Simulation summary

When MnOs (Pnma) (double counting: fixed, kelvin: 600) is calculated with PBEsol+DMFT at 600 K with a fixed double counting, the relative DMFT spectral weight of the magnetic ions at the poorer gap edge (taken as 0 for no gap or a gap set by a wide band) is 0.0 %.

We ran r2SCAN+D4 on PtC2O2Cl2 (P-1, #2) and found that its crystal density is 3.75 g/cc and its decomposition energy (negative if stable) is 98 meV atom⁻¹.